DFT results

[PBE] monoclinic LaScAl2O6 (P21/c): bulk modulus K = 113 GPa